1. a free-standing (001) film of 6 cation layers cut from polar orthorhombic (Pca21) HfO2, polar axis c, at +3% biaxial strain, bare, faces named by its polarization as cut: r2SCAN on r2SCAN+rVV10 geometries (remark: not checked against measurements; the film left that phase as it relaxed, and what it became depends on the search) slab excess energy over the equally strained bulk, divided by the combined area of both faces 1.496 J m-2, E − E_bulk(monoclinic P21/c, unstrained) 564.6 meV per cation, E_vac(P+ face) − E_vac(P− face) 0.00 eV